| Compound | Space group | Theory | Mean interband ε″ (800–2500 nm) |
|---|---|---|---|
| AgAu5Bi | P4/mmm | r2SCAN meta-GGA | 44 |
| Sc6MgRu5 | Immm | r2SCAN meta-GGA | 36 |
| Ru5Pt4 | I4/mmm | r2SCAN meta-GGA | 122 |
| Ti2PtCuGa2 | P-6m2 | r2SCAN meta-GGA | 25 |